Calculated properties

Pca2_1 HfO$_2$:Sc with 6.25% Sc on the cation sublattice and 1.56% compensating plus 3.12% uncompensated V_O on the O sublattice (fully relaxed (zero stress), one Hf$_{30}$Sc$_2$O$_{61}$ SQS realization, single ferroelectric domain, Voigt axes 1 ∥ long lattice vector and 3 ∥ P counted from fluorite) was studied in LDA (remark: not checked against measurements), where its piezoelectric constant d33 equals -3.4 pm/V, its piezoelectric constant d31 equals -0.8 pm/V, its piezoelectric constant d32 equals -1.7 pm/V, its piezoelectric constant d15 equals -1.4 pm/V, its piezoelectric constant d24 equals 7.6 pm/V and its piezoelectric constant d33,f of a clamped film (along c) equals -4.32 pm/V. A Zn atom (bonded to 5 O; to 4 O without the defect; 2.62 Å from the defect) at interstitial H (charge -1; as a hydroxyl; nearest metals Ga at 2.4 Å, Zn at 2.4 Å, Zn at 2.6 Å, Zn at 2.7 Å and Zn at 2.9 Å) in amorphous phase of In-Ga-Zn-O with 2:1:2 cation stoichiometry was studied in HSE06 on r2SCAN geometries (remark: such values missed their lab check; a learned potential made the glass; metals trap two of the electrons, and in HSE06 such forms are almost never as stable as charge +1; includes a lasting rearrangement of the glass), where its quadrupole coupling C_Q of ⁶⁷Zn equals 22.3 MHz.